MoCo8 (space group I4/mmm) by r2SCAN meta-GGA (remark: doubtful) -> volume 11.3 Å³/atom
GaBiO4 (space group Cmmm) by PBEsol+D3(BJ) (remark: doubtful: it includes the strain energy of another functional's geometry) -> energy of formation -1.34 eV/atom